Within G0W0@ωB97X-D3(BJ)//ωB97X-D3(BJ), gaseous OsBr4 (name: osmium tetrabromide) (remark: not checked against measurements; a ground state's spin is unsure) is found to have a binding energy of occupied level 7 (counted from the highest, with levels of like energy grouped) of 24.3 eV and a binding energy of occupied level 8 (counted from the highest, with levels of like energy grouped) of 24.7 eV. gaseous ZrCl2(NEtMe) (name: dichloro(ethylmethylamido)zirconium) was studied in G0W0@ωB97X-D3(BJ)//ωB97X-D3(BJ) (remark: not checked against measurements), where its binding energy of occupied level 7 (counted from the highest, with levels of like energy grouped) equals 12.7 eV, its binding energy of occupied level 8 (counted from the highest, with levels of like energy grouped) equals 13.2 eV, its binding energy of occupied level 9 (counted from the highest, with levels of like energy grouped) equals 13.2 eV, its binding energy of occupied level 10 (counted from the highest, with levels of like energy grouped) equals 14.0 eV, its binding energy of occupied level 11 (counted from the highest, with levels of like energy grouped) equals 15.1 eV and its binding energy of occupied level 12 (counted from the highest, with levels of like energy grouped) equals 15.8 eV. Within G0W0@ωB97X-D3(BJ)//ωB97X-D3(BJ), gaseous ZrF4(NCMe) (name: (acetonitrile)tetrafluorozirconium) (remark: not checked against measurements) is found to have a binding energy of occupied level 7 (counted from the highest, with levels of like energy grouped) of 16.5 eV, a binding energy of occupied level 8 (counted from the highest, with levels of like energy grouped) of 17.4 eV, a binding energy of occupied level 9 (counted from the highest, with levels of like energy grouped) of 18.9 eV, a binding energy of occupied level 10 (counted from the highest, with levels of like energy grouped) of 26.4 eV, a binding energy of occupied level 11 (counted from the highest, with levels of like energy grouped) of 30.3 eV and a binding energy of occupied level 12 (counted from the highest, with levels of like energy grouped) of 34.2 eV. Within G0W0@ωB97X-D3(BJ)//ωB97X-D3(BJ), gaseous CrO2H(NMe2) (name: (dimethylamido)hydridodioxochromium) (remark: not checked against measurements) is found to have a binding energy of occupied level 7 (counted from the highest, with levels of like energy grouped) of 13.3 eV, a binding energy of occupied level 8 (counted from the highest, with levels of like energy grouped) of 13.6 eV, a binding energy of occupied level 9 (counted from the highest, with levels of like energy grouped) of 14.3 eV, a binding energy of occupied level 10 (counted from the highest, with levels of like energy grouped) of 14.3 eV, a binding energy of occupied level 11 (counted from the highest, with levels of like energy grouped) of 14.9 eV and a binding energy of occupied level 12 (counted from the highest, with levels of like energy grouped) of 16.4 eV.